DFT results

NdAu2Si2 (neodymium gold silicide) (I4/mmm)
functional: MACE-MPA-0 (machine-learned potential)
remark: not the ground state
formation energy: -0.62 eV/atom

SnPtSe4 (P-3m1)
functional: GGA-PBE
remark: doubtful: it includes the strain energy of another functional's geometry
formation energy: -0.33 eV/atom

RuCo$_{2}$PtAl$_{4}$ (Cmmm, no. 65)
functional: SevenNet-0 (machine-learned potential)
formation energy: -0.79 eV/atom

PtPdSn$_{8}$ (C222, no. 21)
functional: PET-OMat-S (machine-learned potential)
formation energy: -0.26 eV/atom